Computed values

An O atom (bonded to 2 Ga and 1 Zn; 3.93 Å from the defect) at interstitial H (charge +1; as a hydroxyl; nearest metals Ga at 2.3 Å, Ga at 2.3 Å, Zn at 2.5 Å, In at 2.9 Å and In at 3.0 Å) in a-InGaZnO4 at a low density of 5.53 g/cm³ was studied in r²SCAN (remark: not checked against measurements; a learned potential made the glass; includes a lasting rearrangement of the glass; without the cell's charged background, about 0.2 eV higher per unit of positive charge; with the core hole its sign may differ), where its initial-state O 1s binding-energy shift (relative to its element's mean in the defect-free film) equals 0.06 eV and its initial-state O 1s binding-energy shift (relative to the same atom without the defect) equals 0.06 eV.
Within RPBE, N at the Mo/TaN coincidence phase boundary, (110) plane of Mo against the Ta-terminated (0001) plane of WC-type TaN (1.05 nm² of interface per solute atom, surface cell ratio 15:14, relative rotation 0.4°, residual TaN strain 1.4% / -0.7%) (remark: not checked against measurements; an idealized interface, with no sites tried inside the TaN) is found to have a segregation energy from an interstitial site in bulk Mo (negative if bound) (most stable site) of -2.15 eV.